Q: What does MACE-MPA-0 (machine-learned potential) give for PbP2O6 (C2/m)?
A: The minimum optical phonon frequency ω_min at the Γ point (imaginary modes negative) is -507.9 cm-1.

Task: estimate the r²SCAN result for rhombohedral ordered PbSe0.8Te0.2 (R-3m).
Answer: minimum optical phonon frequency ω_min at the Γ point (imaginary modes negative) 21.38 cm-1

Q: What does PBEsol give for tetragonal LiAgGa2Te4 (I-42m)?
A: The minimum optical phonon frequency ω_min at the Γ point (imaginary modes negative) is 40.18 cm-1.

Q: What does r²SCAN give for SnTaNbO6 (Cm) (+1% biaxial strain in the (001) plane)?
A: The minimum optical phonon frequency ω_min at the Γ point (imaginary modes negative) is -82.39 cm-1.

Task: estimate the PBEsol result for Ga3AlP2As2 (Pmm2) (at 1 GPa).
Answer: minimum optical phonon frequency ω_min at the Γ point (imaginary modes negative) 67.53 cm-1

Task: estimate the PBEsol result for rhombohedral CuGeAsTe (R3m).
Answer: minimum optical phonon frequency ω_min at the Γ point (imaginary modes negative) 45.36 cm-1

Task: estimate the PET-OMAD-S (machine-learned potential) result for trigonal ordered AlP0.5As0.5 (P3m1) (-2.4% isotropic strain within the (0001) plane).
Answer: minimum optical phonon frequency ω_min at the Γ point (imaginary modes negative) 74.03 cm-1, κ_l,avg (300 K) 40.64 W m⁻¹ K⁻¹, lattice thermal conductivity κ_⊥ (normal to c) at room temperature 42.85 W m⁻¹ K⁻¹, c-axis phonon thermal conductivity κ_ph at room temperature 36.22 W m⁻¹ K⁻¹ and orientation-averaged phonon thermal conductivity at room temperature for isotopically pure material 40.64 W m⁻¹ K⁻¹

Q: What does HSE06+D3 give for CdAt2 (R-3m)?
A: The minimum optical phonon frequency ω_min at the Γ point (imaginary modes negative) is 35.92 cm-1.